First-principles data

Co3B(110) in Pnma, slab: large by r²SCAN -> meta-GGA (r2SCAN) adsorption energy for *F -1.10 eV
Fe2Si(0001) in P-3m1 by r²SCAN -> meta-GGA (r2SCAN) adsorption energy for *F -0.94 eV
alpha-TiAu(110), slab: large by r²SCAN -> meta-GGA (r2SCAN) adsorption energy for *F -2.36 eV
Ti6ON5 in C2/m, (131) surface by r²SCAN -> meta-GGA (r2SCAN) adsorption energy for *F -2.16 eV
NiCoN in P4/mmm, (110) surface, slab: large by r²SCAN -> meta-GGA (r2SCAN) adsorption energy for *F -0.36 eV
Co3NiAs12 in R-3, (02-21) surface, slab: large by r²SCAN -> meta-GGA (r2SCAN) adsorption energy for *F -0.45 eV
Fe6CoAu2 in P4/nmm, (001) surface by r²SCAN -> meta-GGA (r2SCAN) adsorption energy for *F 0.82 eV
Fe8AuAl(001) in P4/mmm by r²SCAN -> meta-GGA (r2SCAN) adsorption energy for *F -1.99 eV